Computed values

When Pt3Sr2O8 (C2/m) is calculated with r2SCAN meta-GGA, the shear modulus is 65 GPa and the Young's modulus is 169 GPa.
When Y2CBr2 (R-3m) is calculated with r2SCAN+rVV10, the density is 4.92 g/cm³, the energy above competing phases is -38 meV/atom and the cohesive energy is 5.43 eV/atom.
When Pd2IrCo2 (P63/mmc) (double counting: fixed, kelvin: 600) is calculated with PBEsol+DMFT at 600 K with a fixed double counting, the magnetic ions' share of the states at the poorer edge of the gap by DMFT, taken as 0 if there is no gap or a wide band sets it is 0.0 %.
When TiO2 (Fd-3m) is calculated with HSE06 hybrid DFT, the calculated least direct gap is 5.00 eV, the density is 1.85 g/cm³ and the energy above competing phases is 62 meV/atom. In the lab, TiO2 (anatase, I41/amd) shows a smallest direct gap of 3.5 eV. In the lab, TiO2 (phase not stated) shows a density of 4.25 g/cm³ (theoretical density).
When monoclinic double perovskite CrSr2SbO6 (C2/m) is calculated with r2SCAN meta-GGA, the calculated least direct gap is 1.70 eV.
We ran r2SCAN meta-GGA on MoTiCN (R3m) and found that its shear modulus is 176.3 GPa and its Young's modulus is 445 GPa.
When RbKSe (Pnma) is calculated with r2SCAN+rVV10, the net magnetic moment is 0.00 μB per atom.
We ran r2SCAN meta-GGA on AuCs (C2/c) and found that its net magnetic moment is 0.00 μB per atom.